Calculated properties

alpha-AlF3 (01-12), 5-fold coordinated site, reaction Al* + 3 F* + 2 Al(CH3)3(g) → Al vacancy + 3 AlF(CH3)2(g) at a top Al atom (originally bonded to 5 F), lateral cell area of 1.92 nm² by RPBE//r2SCAN+rVV10 (remark: r2SCAN+rVV10 missed its lab check on which materials etch) -> ΔE_overall per atom removed 2.66 eV
fluorinated β-Ga2O3(010), with 11.6 F per nm², reaction Ga* + 3 F* + 2 Si(CH3)3(OCH3)(g) → Ga vacancy + GaF(OCH3)2(g) + 2 SiF(CH3)3(g) at a top Ga atom (originally bonded to 3 F and 2 O), 1.37 nm² cell by RPBE//r2SCAN+rVV10 (remark: r2SCAN+rVV10 missed its lab check on which materials etch; the surface is metastable, as it has a lower form) -> ΔE_overall per atom removed 1.55 eV
(100) HfF4 with one additional HfF4 unit, reaction Hf* + 4 F* + Al(CH3)3(g) → HfF3(CH3)(g) + AlF(CH3)2(g) at the added Hf atom (originally bonded to 6 F), lateral cell area of 1.52 nm² by rev-vdW-DF2//r2SCAN+rVV10 (remark: r2SCAN+rVV10 missed its lab check on which materials etch) -> ΔE_overall per atom removed 1.49 eV
bulk LaF3 (P-3c1), etch reaction LaF3(s) + en(g) → LaF3(en)(g) (en = ethylenediamine) by ωB97M-V//r2SCAN+rVV10 (remark: only r2SCAN+rVV10 has a lab check's verdict) -> ΔE_overall per atom removed 3.10 eV
Al2O3 (bulk) (R-3c), etch reaction 1/2 Al2O3(s) + 3 HCl(g) + NH3(g) → AlCl3(NH3)(g) + 1.5 H2O(g) by ωB97M-V//r2SCAN+rVV10 (remark: only r2SCAN+rVV10 has a lab check's verdict) -> ΔE_overall per atom removed -0.08 eV
fluorinated wurtzite ZnO(10-10), with 11.9 F per nm², reaction Zn* + 2 F* + 2 CH3SH(g) → Zn vacancy + Zn(SCH3)2(g) + 2 HF(g) at a top Zn atom (originally bonded to 4 F and 1 O), 1.34 nm² cell by HSE06-D3(BJ)//r2SCAN+rVV10 (remark: r2SCAN+rVV10 missed its lab check on which materials etch; the surface is metastable, as it has a lower form) -> ΔE_overall per atom removed 2.05 eV
β-ZrF4(-111) surface, reaction Zr* + 4 F* + 2 C2H6(g) → Zr vacancy + ZrF2(C2H5)2(g) + 2 HF(g) at a top Zr atom (originally bonded to 6 F), lateral cell area of 1.80 nm² by HSE06-D3(BJ)//r2SCAN+rVV10 (remark: r2SCAN+rVV10 missed its lab check on which materials etch) -> ΔE_overall per atom removed 7.21 eV
(01-12) GaF3 with one additional GaF3 unit, reaction Ga* + 3 F* + Al(CH3)3(g) → GaF2(CH3)(g) + AlF(CH3)2(g) at the added Ga atom (originally bonded to 6 F), lateral cell area of 2.01 nm² by rev-vdW-DF2//r2SCAN+rVV10 (remark: r2SCAN+rVV10 missed its lab check on which materials etch) -> ΔE_overall per atom removed 0.52 eV
β-ZrF4(100), reaction Zr* + 4 F* + 3 SiI4(g) → Zr vacancy + ZrFI3(g) + 3 SiFI3(g) at a top Zr atom (originally bonded to 6 F), 1.54 nm² cell by RPBE//r2SCAN+rVV10 (remark: r2SCAN+rVV10 missed its lab check on which materials etch) -> ΔE_overall per atom removed 0.27 eV
chlorinated (-111) facet of m-HfO2 carrying 9.2 Cl per square nanometre, reaction Hf* + 4 Cl* + 2 THF(g) → Hf vacancy + HfCl4(THF)2(g) at a top Hf atom (originally bonded to 4 O and 3 Cl), lateral cell area of 1.31 nm² by ωB97M-V//r2SCAN+rVV10 (remark: not checked against measurements; includes the strain of a crowded layer; may include a rearrangement of the surface) -> ΔE_overall per atom removed -0.28 eV